{"compound": "Si", "space_group": "No. 227", "system": "Si-site Al impurity at the Frank partial bounding an extrinsic stacking fault, Burgers vector 1/3⟨111⟩, line along ⟨110⟩, fault plane (111), core structure: 5/7 ring, with every atom fourfold, one defect per 15.4 Å of line", "method": "r²SCAN", "remark": "this method missed its lab check", "defect–dislocation interaction energy, attraction counted as positive, Fermi energy 0.16 eV above the valence band edge [eV]": 0.80, "defect–dislocation interaction energy, attraction counted as positive, Fermi energy 0.42 eV above the valence band edge [eV]": 0.68}
{"compound": "GaN", "space_group": "No. 186", "system": "substitutional Mn on the Ga site at a pure-edge threading dislocation (b = a), Burgers vector 1/3⟨11-20⟩, line along [0001], glide plane (1-100), core structure: 5/7 ring, one defect per 10.4 Å of line", "method": "HSE06 on r2SCAN geometries", "remark": "the same calculation in r2SCAN missed its lab check in Si", "dislocation binding energy (positive = attractive), EF at 51% of the gap above the VBM, charge +1 at the core and -1 in the bulk [eV]": 1.15, "defect–dislocation interaction energy at defect charge q = +1, with attraction counted as positive [eV]": 1.96, "defect–dislocation interaction energy at defect charge q = -1, with attraction counted as positive [eV]": 0.94}